Calculated properties

r2SCAN meta-GGA predicts that YWO3N [P41] has a total magnetic moment per atom of 0.00 μ_B/atom.

r²SCAN+rVV10 gives Li2ThAs2 [P-3m1, no. 164] a total magnetic moment per atom of 0.00 μ_B/atom.

r2SCAN meta-GGA predicts that Ag2CdSiTe4 [I-4, no. 82] has a total magnetic moment per atom of 0.00 μ_B/atom.

r2SCAN meta-GGA predicts that Y2Fe3Al [R-3m, no. 166] has a total magnetic moment per atom of 0.00 μ_B/atom.

r2SCAN meta-GGA gives ErHgSn [P63mc] (remark: 4f moments left out) a total magnetic moment per atom of 0.00 μ_B/atom.

HSE06 hybrid DFT predicts that silicon monophosphide (SiP) [C2/m, no. 12] has a total magnetic moment per atom of 0.00 μ_B/atom.

r2SCAN meta-GGA gives LiAl3SnSb2 [Imm2, no. 44] a total magnetic moment per atom of 0.00 μ_B/atom.

r2SCAN meta-GGA predicts that Mn3Fe [Pmmm, no. 47] has a total magnetic moment per atom of 1.39 μ_B/atom.